* InGaZnO4 (amorphous), In atom (bonded to 5 O; to 4 O without the defect; 3.84 Å from the defect) at an O vacancy holding two H (charge 0; as two H on metals; the missing O was bonded to 3 In and 1 Zn; nearest metals Zn at 1.9 Å, In at 2.2 Å, In at 2.2 Å, In at 2.3 Å and Zn at 3.0 Å): r2SCAN meta-GGA (remark: not checked against measurements; a learned potential made the glass; with the core hole its sign may differ) initial-state contribution to the In 1s binding energy shift from the average over In atoms in the defect-free film 0.51 eV, initial-state In 1s core-level binding energy shift relative to the same atom in the defect-free structure 0.01 eV